DFT results

aluminum nitride, magnesium substitutional on aluminum next to a sulfur substitutional on nitrogen (Mg_{Al}–S_{N}), charge +1, spin 1/2, about Cs symmetry, nucleus: N with 4 Al at 1.86 to 1.90 Å, 2.96 Å from the atom with the most spin, mean of 2 alike; HSE06 hybrid DFT; isotropic part of the nitrogen-14 hyperfine tensor 0.97 MHz; ¹⁴N anisotropic hyperfine constant b (A∥ = a + 2b) 1.66 MHz; CQ(¹⁴N) -0.09 MHz; spin density integrated over the atom's Voronoi cell 0.027 electrons; s-orbital spin population in the atom's PAW sphere 0.001 electrons; p-orbital spin population in the atom's PAW sphere 0.020 electrons